HfMoN2 (space group Pnma), (010) surface, 6.0 Å film by DFT (PBEsol) -> E_vac − E_F 3.92 eV